compound, space group, system, method, remark, result
Sc4Sb2PS, "P2/m, no. 10", "neutral vacancy on the antimony sublattice (site 1 of 2), supercell size: 32 atoms", r²SCAN+SOC, -, N(E) within ~0.4 eV of EF 0.408 states/eV per atom
MgZrRhZn, "F-43m, no. 216", "neutral rhodium antisite on the zirconium site, supercell size: 32 atoms", GGA-PBEsol, -, N(E) within ~0.4 eV of EF 0.573 states/eV per atom
Ti12CuNi3, "I4/mmm, no. 139", -, r²SCAN, -, N(E) within ~0.4 eV of EF 1.130 states/eV per atom; energy relative to the composition-weighted average of Ti3Cu and Ti3Ni in their P4/mmm forms 8.395 meV/atom
CaLa4Zn5, "P4/mmm, no. 123", -, MACE-MPA-0 (machine-learned potential), without LO-TO splitting, highest-frequency Γ mode without LO–TO splitting 152 cm^-1